Simulation summary

crystal & system & method & remark & permeation barrier (highest point on the lowest-barrier path through the glass, relative to the free gas) [eV] & diffusion activation energy ED (maximum along the most favourable pathway through the glass, measured from the most stable site) [eV] \\
\hline
SiO2 glass of ordinary density modelled by the bond-switching method & one triplet O2 molecule, at one cell's bottleneck, in a ring of 9 Si and 9 O atoms, centred 1.98 Å from the nearest atom of the undisturbed glass, closest contact O to O 2.49 Å & rev-vdW-DF2 on r²SCAN+rVV10 geometries & the same calculation in r2SCAN+rVV10 missed its lab check on average over such films; the glass is a bond-switching model; the search can miss sites where the gas takes an electron or reacts & 0.82 & 1.06 \\